Calculations on a Zn atom (bonded to 3 O; to 4 O without the defect; 2.77 Å from the defect) at an O vacancy (charge +2; the missing O was bonded to 1 Ga and 2 Zn; nearest metals Zn at 2.0 Å, Ga at 2.4 Å, Zn at 2.7 Å, Zn at 2.8 Å and Ga at 3.3 Å) in amorphous In-Ga-Zn oxide (In:Ga:Zn = 2:1:3) with DFT (r2SCAN) (remark: not checked against measurements; a learned potential made the glass; includes a lasting rearrangement of the glass; without the cell's charged background, about 0.2 eV higher per unit of positive charge; with the core hole its sign may differ) yield an initial-state contribution to the Zn 1s binding energy shift from the average over Zn atoms in the defect-free film of 0.80 eV and an initial-state Zn 1s core-level binding energy shift relative to the same atom in the defect-free structure of 0.58 eV. With PBEsol on r²SCAN+rVV10 geometries, we obtain for an unsupported w-AlN(0001) film (P6_3mc, 7 cation layers) (2×2 periodicity with 3 × (OH⁻ on the positive-polarization face + H⁺ on the negative-polarization face), Lu_Al doping of 1 per 33 Å² cell in the outermost cation layer at the negative-polarization face) (remark: the same calculation in r2SCAN+rVV10 missed its lab check) a Lu segregation energy from the middle of the slab, negative values favourable of 0.100 eV per Lu. Calculations on CH3CHCH2* → CH2CHCH2* + H* on Ir(211) precovered with 7.3 CO/nm² (supercell area of 1.09 nm²) with r²SCAN+rVV10//rev-vdW-DF2 (remark: the same calculation in rev-vdW-DF2 missed its lab check on clean surfaces' barriers; the layer has a lower arrangement that the search missed; the barrier may be too high, as the path starts above the reactants' lowest state; the layer rearranges into a higher form than its reference, and a lower one may exist; any barrier to entering the layer is left out) yield an ETS − E(gas-phase reactant) of -1.38 eV. Calculations on the reaction CoH(PF3)4* → CoH(PF3)3* + PF3* on Co/Si-terminated CoSi(100) precovered with 5.1 CH3 per nm² (1.56 nm² cell) with optB88-vdW//rev-vdW-DF2 (remark: the same calculation in rev-vdW-DF2 missed its lab check on clean surfaces' barriers; only an estimate, as no saddle converged; the clean surface's value is doubtful) yield a ΔΔE_TS (covered − clean, each vs. gas phase) of 0.81 eV. With DD-r²SCAN, we obtain for C substituting for O next to Mg substituting for Al (CO–MgAl) in alpha-aluminum(III) oxide (R-3c, #167) (most stable geometry for each charge state) (remark: not checked against measurements) a relaxation volume of the defect with charge 0 of 9.2 Å³. Calculations on gaseous FeCpEt(CO)2⁻ (doublet, anion of: dicarbonyl(cyclopentadienyl)(ethyl)iron) with ωB97X-D3(BJ) yield a zero-point energy correction of 4.448 eV. With B3LYP-D4/C-PCM, we obtain for the third transition state in the aqueous cleavage of the Si-Si bond of Si(OH)3-Si(GeH3)3 (a cluster model of SiGe) by F⁻ (3 further explicit waters, etchant at 1 mol/L, associative path; at this point: H transfer) a Si-Si bond distance (bond to the leaving group) of 3.967 angstrom and a magnitude of the imaginary frequency ν‡ of 1349 cm⁻¹. Calculations on a Zn atom (bonded to 4 O; 3.87 Å from the defect) at interstitial H (charge -1; as a hydroxyl; nearest metals Zn at 2.4 Å, Zn at 2.5 Å, Zn at 2.6 Å, Zn at 2.6 Å and Ga at 3.2 Å) in amorphous Ga-Zn oxide (Ga:Zn = 1:2) with DFT (r2SCAN) (remark: not checked against measurements; a learned potential made the glass; metals trap two of the electrons, and in HSE06 such forms are almost never as stable as charge +1; includes a lasting rearrangement of the glass; without the cell's charged background, about 0.2 eV higher per unit of positive charge; with the core hole its sign may differ) yield an initial-state contribution to the Zn 1s binding energy shift from the average over Zn atoms in the defect-free film of -0.08 eV and an initial-state Zn 1s core-level binding energy shift relative to the same atom in the defect-free structure of 0.03 eV. With r²SCAN+rVV10 with HSE06 band edges, we obtain for Pd substituting for Ge (PdGe) in ordered GeSe0.75S0.25 (P-1, #2) (ordered alloy, 2i site coordinated by 1 S and 2 Se, mean distance 2.53 Å) (remark: a charge may not be stable) a zero-phonon line (ZPL) for electron capture at q = -1 of 0.77 eV and a Franck–Condon shift for electron capture at charge -1 of 0.43 eV. With PBEsol on r²SCAN+rVV10 geometries, we obtain for a shorted capacitor of wurtzite Al0.67Sc0.33N (0001) between Ti-ended TiN(111) electrodes (8 cation planes thick, ordered alloy with zigzag chains of the rarer cation, rock-salt TiN strained to fit the film, single domain, with 1/3 O added for each outermost cation at its top interface, polarized toward the top interface) (remark: the same calculation in HSE06 missed its lab check; the electrode is strained by up to 5.6%) an n-type SBH (polarization away from the interface) of 0.49 eV, an electron injection barrier at the electrode to which the polarization points of 1.30 eV, a Φp (P pointing away from the interface) of 2.38 eV and a hole Schottky barrier height with polarization pointing toward the interface of 1.58 eV. With r²SCAN+rVV10, we obtain for the band of the Si-O stretch of OH bonded to Si (mixed with the bend of OH bonded to Si; motion of the slab's own bonds; 5 modes per cell) at the reacting site after the step O-H* + HfCl4 → O-HfCl3* + HCl on Si(111), with one OH on each top Si atom (1.2 nm² cell) (remark: not checked against measurements; an idealized termination; the product may have lower forms) a surface-normal component of the infrared intensity per cell of 140 km/mol. With ωB97M-V//r²SCAN+rVV10, we obtain for atomic Cl adsorbed on bare diamond(100), with symmetric dimers (2×1) (coverage of 0.99 nm⁻²) (remark: the same calculation in r2SCAN+rVV10 missed its lab check) an adsorption energy relative to ½ Cl2 of -1.91 eV. Calculations on the reaction Co(tmeda)Cl2* + BH2* → Co(tmeda)Cl* + BH2Cl* on Co(0001) (tmeda: tetramethylethylenediamine) with harmonic transition-state theory on RPBE//rev-vdW-DF2 (remark: a pose with a barely broken bond is lower; the barrier may be far too high, as the path may not begin at the reactant's lowest pose; the path's real top is probably higher; only an estimate, as no saddle converged; further bonds break past the saddle) yield a log10 of the reverse rate constant in s⁻¹ at 300 °C, per site at unit coverages of -1.9. With PBEsol on r²SCAN geometries, we obtain for W interstitial in hydrogenated amorphous silicon carbonitride (a-SiCN:H, 21 at.% H) (net charge 0, mean of per-cell minimum-energy sites) (remark: not checked against measurements; the glass is a bond-switching model; the guest binds to a flaw of the glass in some cells; the glass settled further in some cells) an incorporation energy with respect to bulk W of 1.26 eV and a solution energy referenced to the isolated W atom of -7.88 eV. With PBEsol on HSE06 geometries, we obtain for Mn substituting for Ga next to a N vacancy defect (MnGa–VN) in wurtzite gallium mononitride (q = -1, S = 2, approximate C1 symmetry) (remark: may be spin-contaminated) an integrated spin density summed over all Ga sites of -0.06 electrons, an integrated spin density summed over all Mn sites of 3.87 electrons and an integrated spin density summed over all N sites of 0.19 electrons. Calculations on Bi substituting for Sb (BiSb) in ordered Ga0.5Al0.5Sb (P-4m2, #115) (atomically ordered alloy, each species in equilibrium with its pure elemental phase) with rev-vdW-DF2 with HSE06 band edges (remark: not checked against measurements) yield a midgap formation energy of 0.48 eV and a favored charge state for the Fermi level at the gap center of 0.00 e.